Calculated properties

transition-state theory on optB88-vdW//r²SCAN+rVV10 gives bis(ethylcyclopentadienyl)ruthenium adsorbed on a full inhibitor layer of butanal (bound by butanal → C4H7O* + ½ H2; 3.8 per nm²) on bare Ru(0001) (1.57 nm² cell, gas at 10 Pa) (remark: not checked against measurements; with estimated vibrations) a log10(equilibrium coverage) of the molecularly adsorbed species at 250 °C, as a fraction of sites and with reactions neglected of -5.9.
transition-state theory on r²SCAN+rVV10 predicts that tetrakis(dimethylamido)hafnium adsorbed on a full inhibitor layer of HCOOH (bound by HCOOH + NH2* → CHO2* + NH3; 4.3 per nm²), less one molecule per cell, on amorphous Si3N4 with 4.3 NH2 and 4.3 NH per nm² (1.16 nm² cell, gas at 10 Pa) (remark: not checked against measurements; one patch of a glass that a learned potential made; the slab has a lower form; with estimated vibrations) has a log10(equilibrium coverage) of the molecularly adsorbed species at 250 °C, as a fraction of sites and with reactions neglected of -8.3.